Calculated properties

When an ordered monolayer of C6H6O (R-OH → RO* + H*, R = phenyl, H* on a surface anion) on bare tetragonal SrTiO3(001), SrO-ended is calculated with r²SCAN+rVV10 on rev-vdW-DF2 geometries (remark: this kind of calculation missed its lab check), the packing density with the lowest energy per molecule (out of 2.2, 3.3 and 4.95) is 2.20 molecules/nm².